DFT results

formula; symmetry; system; method; remark; formation energy E_f [eV]
monoclinic Hf4CN3; C2/m; neutral Hf vacancy (VHf) (site 4 of 4), 48-atom cell, from the pure elements; vdW-DF3-opt1; doubtful: it includes the strain energy of another functional's geometry; 5.5
monoclinic In6GaAs2Sb5; Cm; neutral Sb vacancy (VSb) (site 5 of 5), 42-atom cell, from the pure elements; AM05; doubtful: it includes the strain energy of another functional's geometry; 2.0
HfTi2Zn3; P4/mmm; neutral Hf-on-Ti antisite, 24-atom cell, from the pure elements; GGA-PBEsol; -; 0.1
orthorhombic Au2Ag; Pnma; neutral Ag antisite on the Au site (AgAu) (site 2 of 2), 24-atom cell, Au-rich; HSE06; doubtful: it includes the strain energy of another functional's geometry; 0.1
orthorhombic CrMn2C; Cmcm; neutral C vacancy (VC), 24-atom cell, from the pure elements; HSE06; doubtful: it includes the strain energy of another functional's geometry; 0.8
Bi2Sb4SeTe8; P3m1; neutral Cu interstitial, 45-atom cell, from the pure elements; r2SCAN+D3(BJ); -; 1.0
rhombohedral K2TlAsCl6; R3; neutral Tl antisite on the K site (TlK) (site 1 of 2), 30-atom cell, from the pure elements; PET-OMat-S (machine-learned potential); -; 1.9
orthorhombic Pb3SnS4; Amm2; neutral Sn antisite on the S site (SnS) (next to 5 Pb), 24-atom cell, from the pure elements; MACE-MPA-0 (machine-learned potential); doubtful: it includes the strain energy of another functional's geometry; 2.4
monoclinic Y3Ag2Si4; C2/m; neutral Ag vacancy (VAg), 27-atom cell, from the pure elements; LDA; doubtful: it includes the strain energy of another functional's geometry; 1.3
tetragonal Ru3IrCu2Al6; P4/mmm; neutral Al vacancy (VAl) (next to 6 Al and 8 Ru), 48-atom cell, from the pure elements; GGA-PBEsol; -; 4.8
hexagonal IrGa2; P-62m; neutral Ga vacancy (VGa) (13-fold site), 27-atom cell, Ga-rich; GGA-PBEsol; -; 1.2
Ga4AsSb3; Cm; neutral Ga vacancy (site 1 of 6), 32-atom cell, from the pure elements; GGA-PBEsol; -; 2.0
NbSi4C5; P3m1; neutral Li interstitial, 70-atom cell, from the pure elements; optB88-vdW; doubtful: it includes the strain energy of another functional's geometry; 0.9
tetragonal La2SbTe3; P4/nmm; neutral Sb antisite on the Te site (SbTe) (site 2 of 3), 24-atom cell, from the pure elements; PET-OMAD-S (machine-learned potential); -; 1.0
rhombohedral ScIn2CrS6; R3; neutral Sc antisite on the In site (ScIn) (site 1 of 2), 40-atom cell, from the pure elements; HSE06; doubtful: it includes the strain energy of another functional's geometry; -3.6
orthorhombic SrCuBiS3; Cmcm; neutral Bi vacancy (VBi), 36-atom cell, from the pure elements; GGA-PBEsol; doubtful; 2.9
tetragonal UAsSb; P4/nmm; neutral Sb antisite on the As site (SbAs), 24-atom cell, from the pure elements; r²SCAN; doubtful: it includes the strain energy of another functional's geometry; 1.4
tetragonal RuIr6Ni; P4/mmm; neutral Ru antisite on the Ni site (RuNi), 32-atom cell, from the pure elements; PET-OMat-S (machine-learned potential); -; -0.3
hexagonal Ti3InN2; P63/mmc; neutral N vacancy (VN), 48-atom cell, from the pure elements; PET-MAD-S 1.6 (machine-learned potential); -; 4.0
monoclinic ordered Hg0.125Zn0.875S; Cm; neutral interstitial Cu (Cu_i), 32-atom cell, from the pure elements; LDA; doubtful: it includes the strain energy of another functional's geometry; 2.2
monoclinic ordered Sn0.5Ge0.5Se; P21/c; neutral Ge antisite on the Se site (GeSe) (next to 2 Ge and 1 Sn), 32-atom cell, from the pure elements; SevenNet-0 (machine-learned potential); doubtful: it includes the strain energy of another functional's geometry; 1.4
tetragonal BaCaGa; P4/nmm; neutral interstitial O (O_i), 24-atom cell, from the pure elements; GGA-PBEsol; -; -5.0
orthorhombic Hf3MnN; Cmcm; neutral N vacancy (VN), 30-atom cell, from the pure elements; r2SCAN+rVV10; -; 4.1
Cd4HgZnTe6; Cm; neutral Cd vacancy (site 4 of 4), 36-atom cell, from the pure elements; GGA-PBEsol; -; 2.2